Calculated properties

Q: What does AFQMC on cohesion (against r2SCAN) give for α-Li3AlH6?
A: The auxiliary-field quantum Monte Carlo correction to the cohesive energy is 0.05 eV atom⁻¹.

Task: estimate the HSE06 hybrid DFT result for monoclinic NbTeSeBr2 (space group C2/m).
Answer: calculated bandgap 1.2 eV

Q: What does a test of r2SCAN's magnetic order (no splitting calculated) give for tetragonal SrMgMn2O4 (space group I-42m)?
A: The HSE06 mean altermagnetic band splitting is 0.000 eV.

Q: What does r2SCAN+U give for orthorhombic PbFe2O4 (space group Ama2)?
A: The maximum on-site magnetic moment is 3.67 μ_B, the saturation magnetisation μ_0M_s is 0.00 T and the magnetic energy difference ΔE = E_other − E_FM (lowest-energy other order) is -297 meV per magnetic atom.

Q: What does r2SCAN meta-GGA give for Zr2Ti2Al3 (space group P6/mmm) (no spin)?
A: The density ρ is 4.70 g cm⁻³, the cohesive energy of the solid is 4.88 eV atom⁻¹ and the D(E_F) is 0.479 per eV per atom.

Q: What does r2SCAN meta-GGA give for TaSiB (space group Cmcm)?
A: The formation energy from the elements is -0.5 eV atom⁻¹.

Task: estimate the r2SCAN meta-GGA result for hexagonal GdAuSn (space group P6_3mc).
Answer: K_0 84 GPa

Task: estimate the r2SCAN+rVV10 result for cubic Na3P (space group Fm-3m).
Answer: net magnetic moment μ 0.0 Bohr magnetons per atom